Computed values

Q: What does PBEsol give for K2SnCl6 [P21/c]?
A: The energy relative to the P4/mnc phase is -3.91 meV atom⁻¹.